DFT results

Formula & System & Method & Remark & Result \\
\hline
free pair of neutral helium and nitrogen atoms & lowest-lying electronic state obtained & scalar-relativistic r²SCAN & - & highest occupied molecular orbital (HOMO) energy at r = 0.05 Å -10.74 eV; highest occupied molecular orbital (HOMO) energy at r = 0.07 Å -10.55 eV; highest occupied molecular orbital (HOMO) energy at r = 0.1 Å -10.13 eV; highest occupied molecular orbital (HOMO) energy at r = 0.125 Å -9.75 eV; highest occupied molecular orbital (HOMO) energy at r = 0.15 Å -9.43 eV; highest occupied molecular orbital (HOMO) energy at r = 0.2 Å -8.97 eV \\
reaction TiF4* + SiCl3* → TiF3* + SiCl3F* on Si-terminated C49-TiSi2(021) (axes a < c < b) & - & rev-vdW-DF2 & this method puts whole depositions too far uphill; the surface itself rearranges & ΔE_r (each adsorbed species calculated separately) -0.35 eV \\